compound, space group, case, theory, sole stable charge state [e]
AlAs8Ga7, F-43m, "Sb_As defect, site 16e of an ordered alloy, 4 Ga neighbours, ⟨d⟩ = 2.46 Å", DD-RSH-CAM, 0.00
luzonite-type AlAs4Ga3, -, "Gd_Ga defect, ordered phase of the alloy", r2SCAN with HSE06 band edges, 0.00